SiH4* on NbSi2(10-12) (Si-terminated) with 6.5 Br per nm² pre-adsorbed, 1.53 nm² cell
functional: rev-vdW-DF2
remark: the surface itself rearranges
Si-H bond length within the adsorbate: 1.49 Å